When hexagonal close-packed Sn is calculated with PBE+D3(BJ), the ρ_calc is 7.432 g/cm3, the ⟨d_NN⟩ is 3.314 Å, the unit-cell edge length a is 3.382 Å, the lattice constant c is 5.356 Å and the minimum pair distance r_min around Sn sites is 3.314 Å. In experiments on Sn (β (white, body-centred tetragonal), I41/amd), the density is 7.29 g/cm³.
When SnO2 [P3221] is calculated with PBE, the ρ_calc is 4.550 g/cm3, the ⟨d_NN⟩ is 1.971 Å, the unit-cell edge length a is 5.464 Å, the lattice constant c is 6.382 Å and the avg. NN distance at the Sn site (4 neighbors) is 1.975 Å. In experiments on SnO2 (cassiterite (rutile type), P42/mnm), the density is 6.8 g/cm³.
We ran LDA on ReO3-type WO3 (-1.6% uniaxial deformation along [001]) and found that its ρ_calc is 7.193 g/cm3, its ⟨d_NN⟩ is 1.879 Å, its shortest bond length from W to its first coordination sphere is 1.863 Å, its maximum first-shell W–neighbour separation r_max is 1.895 Å and its mean ε_trans is 0.108 %. Experiment gives unstrained WO3 (P21/c) a density of 7.16 g/cm³.
We ran PBE on bcc Nb and found that its ρ_calc is 8.523 g/cm3, its ⟨d_NN⟩ is 2.865 Å, its unit-cell edge length a is 3.308 Å and its avg. NN distance at the Nb site (8 neighbors) is 2.865 Å. Measurements on it find a density of 8.57 g/cm³ (bc cubic, 293 K) and a = 3.3 Å (293 K, X-ray diffraction).
We ran PBE on AlGaInSb3 [P3m1] and found that its ρ_calc is 4.957 g/cm3, its ⟨d_NN⟩ is 2.728 Å, its unit-cell edge length a is 4.483 Å, its lattice constant c is 22.21 Å and its avg. NN distance at the Sb site (4 neighbors) is 2.757 Å.
We ran PBEsol on Mg4SSeTe2 [Amm2] and found that its ρ_calc is 3.374 g/cm3, its ⟨d_NN⟩ is 2.580 Å, its unit-cell edge length a is 8.652 Å, its unit cell dimension b is 8.663 Å and its lattice constant c is 12.17 Å.
We ran r2SCAN on B1 CdTe and found that its ρ_calc is 7.062 g/cm3, its ⟨d_NN⟩ is 3.044 Å, its unit-cell edge length a is 6.089 Å and its avg. NN distance at the Cd site (6 neighbors) is 3.044 Å. Measurements on CdTe (F-43m) find a density of 5.9 g/cm³ (298 K).
When PbO [P4/nmm] is calculated with rVV10, the ρ_calc is 8.915 g/cm3, the ⟨d_NN⟩ is 2.364 Å, the unit-cell edge length a is 4.081 Å, the lattice constant c is 4.993 Å and the avg. NN distance at the Pb site (4 neighbors) is 2.364 Å. As measured, it has a density of 9.13 g/cm³ (α) and a = 3.97 Å (tP4).
We ran PBE on B2 RuTi (biaxial ε_∥ = -0.8%, (001) plane) and found that its ρ_calc is 8.565 g/cm3, its ⟨d_NN⟩ is 2.657 Å, its shortest bond length from Ti to its first coordination sphere is 2.657 Å, its maximum first-shell Ti–neighbour separation r_max is 2.657 Å and its strain along the (001) plane normal is 0.465 %.
We ran r2SCAN on C15 Co2Zr [Fd-3m] and found that its ρ_calc is 8.680 g/cm3, its ⟨d_NN⟩ is 2.557 Å, its unit-cell edge length a is 6.840 Å and its avg. NN distance at the Co site (6 neighbors) is 2.418 Å. Measurements on Co2Zr (Fd-3m) find a density of 8.46 g/cm³ and a = 6.954 Å (MgCu2 type (C15), X-ray diffraction).
When TaVS2Se2 [P3m1] is calculated with PBE+D3(BJ), the ρ_calc is 6.582 g/cm3, the ⟨d_NN⟩ is 2.454 Å, the unit-cell edge length a is 3.300 Å, the lattice constant c is 12.14 Å and the avg. NN distance at the V site (6 neighbors) is 2.437 Å.
When CdZnNb2Se7 [C2] is calculated with PBEsol, the ρ_calc is 5.214 g/cm3, the ⟨d_NN⟩ is 2.416 Å, the unit-cell edge length a is 7.786 Å, the unit cell dimension b is 11.35 Å, the lattice constant c is 6.665 Å and the conventional unit-cell parameter β is 97.72 °.